Computed values

Q: What does r2SCAN+rVV10 give for Cs2GeO2 (P-1)?
A: The O 2p orbital occupancy per atom is 5.1 and the band center ε_2p − E_VBM of occupied O states is -3.10 eV.

Q: What does DFT-r2SCAN give for PtAu2Sn3 (R-3c)?
A: The Pt 5d orbital occupancy per atom is 9.1, the centre of gravity of the occupied Pt 5d states with respect to the Fermi energy is -3.55 eV, the Au 5d orbital occupancy per atom is 9.6, the centre of gravity of the occupied Au 5d states with respect to the Fermi energy is -5.32 eV, the Sn 5s orbital occupancy per atom is 1.6 and the centre of gravity of the occupied Sn 5s states with respect to the Fermi energy is -7.35 eV.

Q: What does r2SCAN+rVV10 give for triclinic C21H15BrN2S (P-1)?
A: The S 3p orbital occupancy per atom is 3.8, the band center ε_3p − E_VBM of occupied S states is -4.44 eV, the Br 4p orbital occupancy per atom is 4.9 and the band center ε_4p − E_VBM of occupied Br states is -3.75 eV.

Task: estimate the r2SCAN+rVV10 result for monoclinic K2Y2UTe6 (C2/m).
Answer: Te 5s orbital occupancy per atom 1.7, band center ε_5s − E_VBM of occupied Te states -10.18 eV, Te 5p orbital occupancy per atom 4.7 and band center ε_5p − E_VBM of occupied Te states -1.76 eV

Q: What does DFT-r2SCAN give for Sr2Rh4GaGe3 (P-4m2)?
A: The Ge 4s orbital occupancy per atom is 1.5, the centre of gravity of the occupied Ge 4s states with respect to the Fermi energy is -9.19 eV, the Ge 4p orbital occupancy per atom is 2.9 and the centre of gravity of the occupied Ge 4p states with respect to the Fermi energy is -3.46 eV.

Task: estimate the DFT-r2SCAN result for monoclinic Sc6GeP2S3 (C2/m).
Answer: Sc 3d orbital occupancy per atom 1.8, centre of gravity of the occupied Sc 3d states with respect to the Fermi energy -3.29 eV, Ge 4s orbital occupancy per atom 1.4, centre of gravity of the occupied Ge 4s states with respect to the Fermi energy -8.71 eV, Ge 4p orbital occupancy per atom 3.4 and centre of gravity of the occupied Ge 4p states with respect to the Fermi energy -2.12 eV

Task: estimate the r2SCAN+U result for triclinic Li4Co3OF11 (P1).
Answer: Co 3d orbital occupancy per atom 6.7, band center ε_3d − E_VBM of occupied Co states -4.37 eV, O 2p orbital occupancy per atom 5.0, band center ε_2p − E_VBM of occupied O states -2.02 eV, F 2p orbital occupancy per atom 5.7 and band center ε_2p − E_VBM of occupied F states -2.44 eV

Q: What does DFT-r2SCAN give for orthorhombic Y3RhPd2In2Sn (Amm2)?
A: The Sn 5p orbital occupancy per atom is 2.8 and the centre of gravity of the occupied Sn 5p states with respect to the Fermi energy is -2.81 eV.

Task: estimate the DFT-r2SCAN result for monoclinic Y2IrO6 (P21/c).
Answer: Y 4d orbital occupancy per atom 1.1, band center ε_4d − E_VBM of occupied Y states -3.39 eV, Ir 5d orbital occupancy per atom 6.0, band center ε_5d − E_VBM of occupied Ir states -5.19 eV, O 2p orbital occupancy per atom 4.8 and band center ε_2p − E_VBM of occupied O states -2.82 eV

Task: estimate the DFT-r2SCAN result for orthorhombic TiGaAl4 (Cmc21).
Answer: Al 3p orbital occupancy per atom 2.1 and centre of gravity of the occupied Al 3p states with respect to the Fermi energy -4.21 eV

Q: What does r2SCAN+rVV10 give for monoclinic La6Sn2BiSe3 (C2/m)?
A: The La 5d orbital occupancy per atom is 2.0, the centre of gravity of the occupied La 5d states with respect to the Fermi energy is -2.44 eV, the La 4f orbital occupancy per atom is 0.2, the centre of gravity of the occupied La 4f states with respect to the Fermi energy is -1.77 eV, the Sn 5s orbital occupancy per atom is 1.3 and the centre of gravity of the occupied Sn 5s states with respect to the Fermi energy is -6.69 eV.

Task: estimate the r2SCAN+rVV10 result for Rb3LaEr2Te6 (C2/m).
Answer: Te 5s orbital occupancy per atom 1.7, band center ε_5s − E_VBM of occupied Te states -9.92 eV, Te 5p orbital occupancy per atom 4.8 and band center ε_5p − E_VBM of occupied Te states -1.54 eV

Task: estimate the r2SCAN+rVV10 result for K8Sb2Se (Immm).
Answer: Se 4p orbital occupancy per atom 5.4 and band center ε_4p − E_VBM of occupied Se states -2.00 eV

Q: What does DFT-r2SCAN give for Sr3PdAu2 (Cmmm)?
A: The Pd 4d orbital occupancy per atom is 9.7, the centre of gravity of the occupied Pd 4d states with respect to the Fermi energy is -2.60 eV, the Au 5d orbital occupancy per atom is 9.9 and the centre of gravity of the occupied Au 5d states with respect to the Fermi energy is -4.69 eV.

Q: What does r2SCAN+rVV10 give for rhombohedral Ba3Bi2Te2S4 (R-3m)?
A: The Ba 5p orbital occupancy per atom is 6.0, the band center ε_5p − E_VBM of occupied Ba states is -12.63 eV, the Bi 6s orbital occupancy per atom is 2.0, the band center ε_6s − E_VBM of occupied Bi states is -10.46 eV, the Bi 6p orbital occupancy per atom is 2.5 and the Te 5s orbital occupancy per atom is 1.9.

Q: What does r2SCAN+rVV10 give for tetragonal Cs4VPo4 (P42/nmc)?
A: The Cs 5p orbital occupancy per atom is 6.0, the band center ε_5p − E_VBM of occupied Cs states is -8.98 eV, the V 3d orbital occupancy per atom is 3.7, the band center ε_3d − E_VBM of occupied V states is -1.66 eV, the Po 6p orbital occupancy per atom is 4.9 and the band center ε_6p − E_VBM of occupied Po states is -1.43 eV.

Task: estimate the DFT-r2SCAN result for tetragonal K3CmF8 (I4/mmm).
Answer: F 2p orbital occupancy per atom 5.5 and band center ε_2p − E_VBM of occupied F states -1.62 eV

Task: estimate the DFT-r2SCAN result for monoclinic Y2CoSn2 (C2/m).
Answer: Sn 5p orbital occupancy per atom 3.1 and centre of gravity of the occupied Sn 5p states with respect to the Fermi energy -2.61 eV

Task: estimate the r2SCAN+U result for monoclinic LiMn2O4 (C2/m).
Answer: Mn 3d orbital occupancy per atom 4.8, band center ε_3d − E_VBM of occupied Mn states -4.58 eV, O 2p orbital occupancy per atom 5.0 and band center ε_2p − E_VBM of occupied O states -4.02 eV

Q: What does r2SCAN+rVV10 give for monoclinic Cs2SiTe2Se (C2/m)?
A: The Cs 5p orbital occupancy per atom is 6.0, the band center ε_5p − E_VBM of occupied Cs states is -8.18 eV, the Si 3p orbital occupancy per atom is 2.4, the Te 5s orbital occupancy per atom is 1.8, the band center ε_5s − E_VBM of occupied Te states is -9.82 eV and the Te 5p orbital occupancy per atom is 4.8.

Q: What does r2SCAN+rVV10 give for monoclinic KAgZnBr4 (P21/m)?
A: The Br 4p orbital occupancy per atom is 5.6 and the band center ε_4p − E_VBM of occupied Br states is -1.96 eV.

Task: estimate the DFT-r2SCAN result for monoclinic Mg6ZnIn5 (P2/m).
Answer: Zn 3d orbital occupancy per atom 10, centre of gravity of the occupied Zn 3d states with respect to the Fermi energy -7.44 eV, In 5s orbital occupancy per atom 1.5, centre of gravity of the occupied In 5s states with respect to the Fermi energy -5.50 eV, In 5p orbital occupancy per atom 2.9 and centre of gravity of the occupied In 5p states with respect to the Fermi energy -2.99 eV

Q: What does DFT-r2SCAN give for monoclinic La2PtAu (P21/m)?
A: The La 5d orbital occupancy per atom is 2.1, the centre of gravity of the occupied La 5d states with respect to the Fermi energy is -2.42 eV, the La 4f orbital occupancy per atom is 0.2, the centre of gravity of the occupied La 4f states with respect to the Fermi energy is -2.39 eV, the Pt 5d orbital occupancy per atom is 8.9 and the centre of gravity of the occupied Pt 5d states with respect to the Fermi energy is -3.30 eV.

Task: estimate the DFT-r2SCAN result for Ba2CuAu6Bi (C2/m).
Answer: Bi 6s orbital occupancy per atom 1.9, centre of gravity of the occupied Bi 6s states with respect to the Fermi energy -11.00 eV, Bi 6p orbital occupancy per atom 3.9 and centre of gravity of the occupied Bi 6p states with respect to the Fermi energy -2.84 eV

Q: What does DFT-r2SCAN give for rhombohedral Sc2HfZr (R3m)?
A: The Sc 3d orbital occupancy per atom is 1.8, the centre of gravity of the occupied Sc 3d states with respect to the Fermi energy is -1.01 eV, the Hf 5d orbital occupancy per atom is 3.1, the centre of gravity of the occupied Hf 5d states with respect to the Fermi energy is -1.22 eV, the Zr 4d orbital occupancy per atom is 3.2 and the centre of gravity of the occupied Zr 4d states with respect to the Fermi energy is -1.18 eV.

Q: What does DFT-r2SCAN give for hexagonal Pd2As (P-62m)?
A: The Pd 4d orbital occupancy per atom is 9.2, the centre of gravity of the occupied Pd 4d states with respect to the Fermi energy is -3.44 eV, the As 4s orbital occupancy per atom is 1.7, the centre of gravity of the occupied As 4s states with respect to the Fermi energy is -12.04 eV, the As 4p orbital occupancy per atom is 3.5 and the centre of gravity of the occupied As 4p states with respect to the Fermi energy is -4.94 eV.

Task: estimate the DFT-r2SCAN result for CoNi14Rh (Amm2).
Answer: Co 3d orbital occupancy per atom 7.7, centre of gravity of the occupied Co 3d states with respect to the Fermi energy -3.00 eV, Ni 3d orbital occupancy per atom 8.8, centre of gravity of the occupied Ni 3d states with respect to the Fermi energy -2.36 eV, Rh 4d orbital occupancy per atom 8.4 and centre of gravity of the occupied Rh 4d states with respect to the Fermi energy -3.44 eV

Q: What does DFT-r2SCAN give for Hf3NiGe3 (C2/m)?
A: The Hf 5d orbital occupancy per atom is 3.2, the centre of gravity of the occupied Hf 5d states with respect to the Fermi energy is -2.68 eV, the Ni 3d orbital occupancy per atom is 8.9, the centre of gravity of the occupied Ni 3d states with respect to the Fermi energy is -2.53 eV, the Ge 4s orbital occupancy per atom is 1.3 and the centre of gravity of the occupied Ge 4s states with respect to the Fermi energy is -9.76 eV.

Task: estimate the r2SCAN+rVV10 result for tetragonal InAlSb2 (I-42d).
Answer: Sb 5p orbital occupancy per atom 3.6 and band center ε_5p − E_VBM of occupied Sb states -2.54 eV

Task: estimate the DFT-r2SCAN result for orthorhombic Y6InS4 (Cmcm).
Answer: S 3p orbital occupancy per atom 4.6 and centre of gravity of the occupied S 3p states with respect to the Fermi energy -5.42 eV

Q: What does r2SCAN+rVV10 give for C16H18O3 (P21)?
A: The C 2p orbital occupancy per atom is 2.8, the band center ε_2p − E_VBM of occupied C states is -5.41 eV, the H 1s orbital occupancy per atom is 0.6, the band center ε_1s − E_VBM of occupied H states is -5.72 eV, the O 2p orbital occupancy per atom is 4.3 and the band center ε_2p − E_VBM of occupied O states is -5.26 eV.

Task: estimate the DFT-r2SCAN result for EuNi2Si2 (I4/mmm).
Answer: Eu 5d orbital occupancy per atom 2.1, centre of gravity of the occupied Eu 5d states with respect to the Fermi energy -3.46 eV, Eu 4f orbital occupancy per atom 6.7, centre of gravity of the occupied Eu 4f states with respect to the Fermi energy -0.41 eV, Ni 3d orbital occupancy per atom 8.9 and centre of gravity of the occupied Ni 3d states with respect to the Fermi energy -2.27 eV